Compound; Symmetry; Functional; Remark; Magnetic moment [μB per atom]
ThIr2Ge2; P4/nmm; r2SCAN; -; 0.00
Sm4O4Se3; Amm2; r2SCAN+rVV10; 4f moments left out; 0.00